Calculated properties

[HSE06 on r2SCAN+rVV10 geometries] Al-doped rocksalt Ga0.75Sc0.25N with 8.33% of the cation sites substituted, relaxed lattice parameters and positions (zero stress), one Ga32Sc12Al4N48 SQS, no configurational averaging (remark: the same calculation in r2SCAN+rVV10 missed its lab check): total energy difference with respect to the wurtzite phase = 499.1 meV per formula unit
[HSE06 on r2SCAN+rVV10 geometries] zinc-blende-type GaN alloyed with Sc at a cation fraction of 25%, relaxed lattice parameters and positions (zero stress), one Ga36Sc12N48 SQS, no configurational averaging (remark: not checked against measurements): total energy difference with respect to the wurtzite phase = 65.6 meV per formula unit
[LDA] layered hexagonal (held flat) AlN with Cr on 8.33% of the cation sites, stress-free, one quasi-random Al44Cr4N48 cell (remark: not checked against measurements): total energy difference with respect to the wurtzite phase = 115.6 meV per formula unit
[LDA] Al0.67Sc0.33N in the flat-layer P6_3/mmc-type hexagonal structure (planarity imposed), 8.33% of cation sites occupied by In, relaxed lattice parameters and positions (zero stress), one Al28Sc16In4N48 SQS, no configurational averaging (remark: not checked against measurements): total energy difference with respect to the wurtzite phase = 58.0 meV per formula unit
[HSE06 on r2SCAN+rVV10 geometries] rock salt Al0.83Sc0.17N with In on 4.17% of the cation sites, stress-free, one quasi-random Al38Sc8In2N48 cell (remark: the same calculation in r2SCAN+rVV10 missed its lab check): total energy difference with respect to the wurtzite phase = 255.5 meV per formula unit
[HSE06 on r2SCAN+rVV10 geometries] rock-salt Al0.67Sc0.33N with 18.8% Ti substitution and 6.25% compensating cation vacancies (both per cation site), relaxed lattice parameters and positions (zero stress), one Al20Sc16Ti9N48 SQS, no configurational averaging (remark: the same calculation in r2SCAN+rVV10 missed its lab check): total energy difference with respect to the wurtzite phase = -25.7 meV per formula unit
[r2SCAN] Al0.83Sc0.17N in the flat-layer P6_3/mmc-type hexagonal structure (planarity imposed), 12.5% of cation sites occupied by Lu, relaxed lattice parameters and positions (zero stress), one Al34Sc8Lu6N48 SQS, no configurational averaging (remark: not checked against measurements): total energy difference with respect to the wurtzite phase = 133.9 meV per formula unit
[LDA] GaN in the flat-layer P6_3/mmc-type hexagonal structure (planarity imposed), 4.17% of cation sites occupied by La, relaxed lattice parameters and positions (zero stress), one Ga46La2N48 SQS, no configurational averaging (remark: not checked against measurements): total energy difference with respect to the wurtzite phase = 460.7 meV per formula unit
[PBEsol] rock salt AlN with Sc on 16.7% of the cation sites, stress-free, one quasi-random Al40Sc8N48 cell (remark: the same calculation in r2SCAN+rVV10 missed its lab check): total energy difference with respect to the wurtzite phase = 92.1 meV per formula unit
[r2SCAN+rVV10] rock salt GaN with Ca on 4.17% of the cation sites and Hf on 4.17% of the cation sites, stress-free, one quasi-random Ga44Ca2Hf2N48 cell (remark: this method missed its lab check): total energy difference with respect to the wurtzite phase = 736.8 meV per formula unit
[PBEsol] rock-salt Al0.75Sc0.25N with 18.8% of the cations replaced by Be and 6.25% of the N atoms removed for charge neutrality, relaxed lattice parameters and positions (zero stress), one Al27Sc12Be9N45 SQS, no configurational averaging (remark: the same calculation in r2SCAN+rVV10 missed its lab check): total energy difference with respect to the wurtzite phase = 48.7 meV per formula unit
[LDA] layered hexagonal phase of Al0.75Sc0.25N with silicon on 6.25% of the cation sites and a compensating cation-vacancy concentration of 2.08% of those sites, constrained to stay flat, relaxed lattice parameters and positions (zero stress), one Al32Sc12Si3N48 SQS, no configurational averaging (remark: not checked against measurements): total energy difference with respect to the wurtzite phase = 89.6 meV per formula unit
[LDA] zinc-blende-type Al0.67Sc0.33N alloyed with Y at a cation fraction of 8.33%, relaxed lattice parameters and positions (zero stress), one Al28Sc16Y4N48 SQS, no configurational averaging (remark: not checked against measurements): total energy difference with respect to the wurtzite phase = 133.8 meV per formula unit
[LDA] layered hexagonal (held flat) GaN with Mg on 12.5% of the cation sites and Zr on 12.5% of the cation sites, stress-free, one quasi-random Ga36Mg6Zr6N48 cell (remark: not checked against measurements): total energy difference with respect to the wurtzite phase = 262.6 meV per formula unit
[HSE06 on r2SCAN+rVV10 geometries] zinc-blende-type AlN alloyed with Sc at a cation fraction of 8.33%, relaxed lattice parameters and positions (zero stress), one Al44Sc4N48 SQS, no configurational averaging (remark: not checked against measurements): total energy difference with respect to the wurtzite phase = 64.8 meV per formula unit
[HSE06 on r2SCAN+rVV10 geometries] h-BN-like bulk AlN (layers kept flat) with 25 cat.% B overall and alternating B-containing and B-free basal planes, Al36B12N48 periodic cell, no epitaxial constraint, relaxed lattice (remark: not checked against measurements): total energy difference with respect to the wurtzite phase = 320.2 meV per formula unit